First-principles data

Q: What does r2SCAN give for the Ru-Ti pair (Ru on Cu's site and Ti on Cu's site) in Cu (space group Fm-3m) (108-site supercell, 4.40 Å apart, on lattice sites 4.37 Å apart, sharing 2 host neighbours)?
A: The d_min(Ti-Cu) is 2.56 Å and the displacement of Ti from the ideal lattice site is 0.01 Å.